Calculated properties

Calculations on IrPt2S6 (C2/m) with r²SCAN+D3(BJ) yield a calculated bandgap of 0.00 eV.

Calculations on Al$_3$As$_2$GaSb$_2$ (Amm2, No. 38) with sX-LDA yield a calculated bandgap of 0.85 eV.

Calculations on La$_2$S$_2$Te (Fddd, No. 70) with HSE06 yield a calculated bandgap of 1.89 eV.

Calculations on a (100) thin film of Mg$_3$Pt$_7$ (~14 Å thick ({110} of the parent cubic lattice), outermost Mg replaced by Zn) with HSE06 yield a calculated bandgap of 0.00 eV.

With HSE06, we obtain for AsPRh (P2$_1$, No. 4) a calculated bandgap of 0.87 eV.

Calculations on AgCa$_2$(1 0 1) (I4/mcm, No. 140) (thickness t = 12.2 Å) with PBEsol yield a calculated bandgap of 0.00 eV.

Calculations on ordered GaP$_{0.5}$Sb$_{0.5}$ (Cm, No. 8) with r2SCAN yield a calculated bandgap of 0.69 eV.

Calculations on the (100) surface of CaNiCN (P4/nmm) (10.3 Å film) with TM yield a calculated bandgap of 0.00 eV.

Calculations on a two-dimensional crystal of α-Cl$_2$Mg (R-3m, No. 166) (number of layers: 1) with evGW0@PBEsol (remark: doubtful) yield a calculated bandgap of 9.80 eV. In experiments on bulk Cl2Mg (R-3m), the band gap is 9.2 eV.

With PBEsol+DMFT, we obtain for Mn$_5$Nb$_4$Zr(1 1 0) (P4/mmm, No. 123) (thickness t = 4.3 Å) a calculated bandgap of 0.00 eV.

With PBEsol, we obtain for HfPo(0 0 1) (Fm-3m, No. 225) (thickness t = 11.9 Å) a calculated bandgap of 0.00 eV.

Calculations on KTlI2 (C2/m) with M08-SO yield a calculated bandgap of 5.27 eV.

Calculations on Au$_5$Hf(0 1 0) (Cmmm, No. 65) (thickness t = 18.1 Å) with HSE06 yield a calculated bandgap of 0.00 eV.

Calculations on a two-dimensional crystal of MnPSe$_4$ (C2/m, No. 12) (2 ML) with PBEsol+DMFT yield a calculated bandgap of 0.00 eV.

With HSE06, we obtain for Br$_3$InSn(0001) (R-3, No. 148) (thickness t = 14.2 Å) a calculated bandgap of 3.00 eV.

With HSE06, we obtain for Ca$_4$GeO$_8$Pb (Cmmm, No. 65) a calculated bandgap of 3.51 eV.